orthorhombic WCo₅Pt₆ (010) (No. 65), 17.0-Å-thick slab
functional: HSE06
calculated electronic band gap: 0.00 eV

hexagonal CoPd (No. 187)
functional: r2SCAN
electronic density of states near the Fermi level (within about 0.4 eV): 0.860 states/eV per atom
spin polarisation of the electronic states near the Fermi level: -68.47 %
largest atomic spin magnetic moment: 2.251 μ_B
measured: CoPd (phase not stated): ordered moment = 1.97 μB (for Co, neutron diffraction)